With r²SCAN, we obtain for Ag$_{4}$SiGeS$_{6}$ (P1) (-1% [100] uniaxial strain) (remark: doubtful) a hole mass (harmonic mean over directions) of 1.526 m_e. With r²SCAN, we obtain for open-framework silicon (Si24) (Cmcm) (+1.6% [001] uniaxial strain) a hole mass (harmonic mean over directions) of 0.294 m_e, an energy relative to the unstrained cell of 2.374 meV/atom and a uniaxial stress, positive in tension of 2.195 GPa. In the lab, unstrained Si (Fd-3m) shows a hole mass of 0.52 m_e. Calculations on α-Al$_{4}$SiC$_{4}$ (-3% isotropic strain within the (0001) plane) with r2SCAN-L yield a hole mass (harmonic mean over directions) of 1.061 m_e, an energy relative to the unstrained cell of 33.19 meV/atom and a mean in-plane stress, positive in tension of -16.61 GPa. With r2SCAN+D3(BJ), we obtain for C12H12S4 (P21/c) (at 6 GPa) a hole mass (harmonic mean over directions) of 0.571 m_e. Calculations on C4Cl2F6Te (C2/c) with SG4 (remark: doubtful) yield a hole mass (harmonic mean over directions) of 2.978 m_e. Calculations on mercuric selenide (P3$_{2}$21) (+2.4% [1-100] uniaxial strain) with mBJ yield a hole mass (harmonic mean over directions) of 1.231 m_e. In experiments on unstrained HgSe (zinc blende, F-43m), the hole mass is 0.78 m_e. With vdW-DF-cx, we obtain for lithium hexachloroniobate (R-3) a hole mass (harmonic mean over directions) of 1.294 m_e, a shear modulus (Hill average) of 14.48 GPa, a Young's modulus (Hill average) of 35.38 GPa, an elastic constant C11 of 38.79 GPa and an elastic constant C12 of 10.11 GPa. Calculations on ScBiO$_{4}$ (Cmmm) (P = 4 GPa) with GGA-PBEsol yield a hole mass (harmonic mean over directions) of 1.559 m_e. Calculations on Pb3P2Se6 (P-3) with GGA-PBEsol yield a hole mass (harmonic mean over directions) of 0.282 m_e. With LAK, we obtain for Ga$_{4}$Al$_{3}$P$_{2}$As$_{5}$ (Imm2) a hole mass (harmonic mean over directions) of 0.247 m_e. Calculations on Mg2HgZn2Se5 (I-4m2) with r²SCAN yield a hole mass (harmonic mean over directions) of 0.419 m_e. With LDA, we obtain for Ga$_{5}$AlP$_{4}$As$_{2}$ (Cm) a hole mass (harmonic mean over directions) of 0.202 m_e. With GGA-PBEsol, we obtain for tetragonal lanthanum vanadate (ε = +2% along [100], all other strain components zero) (remark: doubtful) a hole mass (harmonic mean over directions) of 1.491 m_e. Calculations on MgCdZn$_{2}$O$_{4}$ (R3m) with mBJ yield a hole mass (harmonic mean over directions) of 1.216 m_e. Calculations on Mg$_{8}$TiSi$_{3}$Se$_{16}$ (Pm) with SOGGA yield a hole mass (harmonic mean over directions) of 0.737 m_e. Calculations on In$_{7}$GaTe$_{3}$Se$_{5}$ (P3m1) with r2SCAN+D3(BJ) yield a hole mass (harmonic mean over directions) of 0.192 m_e.